Computed values

Within DFT-LDA, ordered PbS₀.₇₅Se₀.₂₅ (Pmmm) is found to have a G_Hill of 33.78 GPa, an E_VRH of 86.47 GPa, a νH of 0.280, a longitudinal sound velocity vl (polycrystalline) of 3.692 km s⁻¹, a S-wave velocity of the polycrystalline material of 2.041 km s⁻¹ and a Debye temperature derived from elastic moduli of 229.4 K.
Within PET-OMat-S (machine-learned potential), YIn2S3 (P-3m1) is found to have a G_Hill of 18.67 GPa, an E_VRH of 49.25 GPa, an elastic modulus C11 of 76.67 GPa, an elastic modulus C12 of 26.44 GPa, an elastic modulus C13 of 30.96 GPa and an elastic modulus C33 of 78.36 GPa.